With DD-PBE0 on HSE06 geometries, we obtain for the Cl-P pair (Cl_C–P_Si) in 4H-SiC (4H polytype, charge +1, spin 1/2, on the hexagonal site of C and the hexagonal site of Si, about Cs symmetry) a total spin-up minus spin-down population of the C atoms of 0.27 electrons, a total spin-up minus spin-down population of the Cl atoms of 0.02 electrons, a total spin-up minus spin-down population of the P atoms of 0.00 electrons and a total spin-up minus spin-down population of the Si atoms of 0.71 electrons.